First-principles data

formula & symmetry & system & theory & result & observed \\
\hline
rhombohedral Sr$_2$FeAgO$_6$ & R$\bar{3}$, rhombohedral & - & hybrid DFT (HSE06) & volume per atom 12 Å3/atom & - \\
rhombohedral V$_2$O$_3$ & - & (10$\bar{1}$0)-plane biaxial strain: -3% & MGGAC & density of states N(E) averaged over approximately E$_F$ ± 0.2 eV 0.297 states/eV per atom; spin polarisation of the electronic states near the Fermi level 96.67 %; highest spin magnetic moment among all atomic sites 1.887 μB & unstrained V2O3 (R-3c): ordered moment = 1.2 μB (for V) \\
tetragonal SnPtO$_4$ & I4$_1$md, tetragonal & - & DFT (PBEsol) & calculated minimum vertical band gap 0.778 eV & - \\
tetragonal ordered HfIn$_{0.5}$Ga$_{0.5}$ & P4/mmm, tetragonal & - & DFT (PBEsol) & single-crystal elastic constant C33 182.6 GPa; single-crystal elastic constant C44 80.54 GPa; Poisson's ratio ν$_H$ in the Hill approximation 0.288; polycrystalline P-wave velocity 4.031 km/s; polycrystalline transverse sound velocity 2.201 km/s; θ$_D$ from the mean sound velocity 272.8 K & - \\